First-principles data

With r2SCAN+rVV10//rev-vdW-DF2, we obtain for the H-elimination step SiHN(C(CH3)(NCH3))(CH3)(ad) → SiN(C(CH3)(NCH3))(CH3)(ad) + H(ad) on the Ni termination of δ-Ni2Si(100) (axis convention b < a < c) (remark: not checked against measurements; the surface itself rearranges) a reaction energy relative to isolated adsorbed species, without coadsorbate interactions of 0.31 eV.

Calculations on the recoil ejection of C from the surface of adsorbate-free TaC(100) (primary knock-on atom C in the topmost position, 5 C–Ta bonds to the slab, directed along the normal toward vacuum, 0.79 nm² cell, 0 K) with PBEsol on r2SCAN geometries (remark: not checked against measurements) yield an energy cost of removing a neutral carbon atom with all atomic positions fixed of 9.48 eV.

With r2SCAN with HSE06 band edges, we obtain for Cr at the Al position in ordered Sc0.125Al0.875N (Cm) (chemically ordered alloy, 2a site, 4 N neighbors, mean bond length 1.91 Å) (remark: less sure for a partly filled d or f shell; the host's gap may be too narrow; this method missed its lab check) a (2+/+) charge transition level above the VBM of 1.01 eV, a (2+/+) charge transition level below the CBM of 4.34 eV, a (+/0) charge transition level above the VBM of 2.77 eV, a (+/0) charge transition level below the CBM of 2.58 eV, a (0/−) charge transition level above the VBM of 3.66 eV and a (0/−) charge transition level below the CBM of 1.68 eV.

With HSE06 ΔSCF on r2SCAN+rVV10 geometries, we obtain for an F atom (bonded to Si; one of 2 alike) of intact adsorbed SiF4 on hydroxyl-covered monoclinic HfO2(-111) with OH densities of 2.3 nm⁻² (terminal) and 2.3 nm⁻² (bridging) (surface coverage 0.76 nm⁻²) (remark: its lab check passed, but had no case like this) a F 1s core-level binding energy (CLBE, from the surface's pre-adsorption vacuum level, aligned to one measured peak) of 690.47 eV.

Calculations on an ordered monolayer of the carboxylic acid C12H24O2 (R-COOH → RCOO* + H*, R = undecyl, H* on a surface anion) on Al2O3(0001) (α phase, clean surface) (molecular coverage 2.56 nm⁻², 1 per periodic cell) with BEEF-vdW on rev-vdW-DF2 geometries (remark: not checked against measurements) yield an energy change per molecule on reaction of the gas with the uncoated surface (negative if energy is released) of -2.67 eV.

Calculations on an ordered monolayer of the thiol C10H5F17S (R-SH → RS* + H*, R = 1H,1H,2H,2H-perfluorodecyl, H* on a surface anion) on clean monoclinic ZrO2(-111) (molecular coverage 2.25 nm⁻², 1 per periodic cell) with rev-vdW-DF2 (remark: this kind of calculation missed its lab check) yield a height of the monolayer's topmost atom above that of the uncoated surface, excluding hydrogen atoms of 9.3 Å.

With r2SCAN on HSE06 geometries, we obtain for a vacancy–H defect pair (V(O)–H(i)) in Si2N2O (Cmc21) (charge -2, spin 1/2, about C1 symmetry, nucleus: Si with 1 H at 1.56 Å, 3 N at 1.89 to 2.03 Å and 1 Si at 2.29 Å, with the most spin) (remark: the isotropic part lacks core polarization) an A_iso(²⁹Si) of -95.9 MHz and an anisotropic ²⁹Si hyperfine constant b (A∥ = a + 2b) of -26.9 MHz.

Calculations on interstitial H in a-InGaZnO4 at a reduced density of 5.53 g/cm³ with HSE06 (remark: a learned potential made the glass; not checked against measurements; leaves out levels buried in the valence band; some of its traps are shallow in r2SCAN, and may ionise in a larger cell) yield a standard deviation over sites of the filled Kohn-Sham defect level (charge -1, as a hydroxyl beside two trapped electrons) of 0.40 eV.

With r2SCAN+rVV10, we obtain for the reaction N-[C4H8O]* + Hf(NEtMe)4 → N-Hf(NEtMe)3* + [C4H8O]NEtMe* (Hf(NEtMe)4 = tetrakis(ethylmethylamido)hafnium) at a full inhibitor layer of butanal (bound by butanal → C4H8O*; 0.9 per nm²) on amorphous Si3N4 film surface with NH2 and NH site densities of 4.3 and 4.3 nm⁻², respectively (A = 1.16 nm² per cell) (remark: an unconfirmed saddle; one patch of a glass that a learned potential made; the slab has a lower form) a partial charge of the reacting C atom at the transition state from Bader analysis of 0.83 e and a partial charge of the reacting Hf atom at the transition state from Bader analysis of 2.50 e.

With LDA on PBEsol geometries, we obtain for Al randomly substituted for Ni in AlNi (Pm-3m) (6.1 defects per 100 lattice sites, i.e. 12% of the Ni sublattice) a Fermi-level DOS per atom of 0.32 states/(eV atom).

With PBEsol, we obtain for W at the Al position in cubic AlAs (+1 charge state with 2 unpaired e⁻) a tungsten–arsenic distance for the 4 closest arsenic neighbors of 2.45 Å and a radial force constant kr between W and each of its 4 nearest As neighbours of 9.9 eV/Å².

Calculations on a bilayer of GaSe-type In2SSe (Se-In-In-S from the bottom) on InSe in AbbA AbbA stacking (sites labeled bottom to top, uppercase for anions and lowercase for cations, strained to the same lattice parameter) with optB86b-vdW (remark: not checked against measurements) yield a Δφ (electrostatic potential in vacuum, above minus below) of -232.0 mV.